Calculated properties

| Compound | Symmetry | Theory | Remark | Highest optical phonon frequency at Γ [cm^-1] |
|---|---|---|---|---|
| Mn$_2$RuSi | F$\bar{4}$3m, no. 216 | r2SCAN | without LO-TO splitting | 315 |
| FeH$_{10}$C$_8$O$_{12}$ | P$\bar{1}$, no. 2 | r²SCAN+U+rVV10 | has imaginary modes; without LO-TO splitting | 3472 |
| Cr$_2$MnNa$_2$Se$_6$ | C2/m, no. 12 | r2SCAN | without LO-TO splitting | 286 |
| AlIn$_3$O$_6$ | R$\bar{3}$, no. 148 | r2SCAN | without LO-TO splitting | 688 |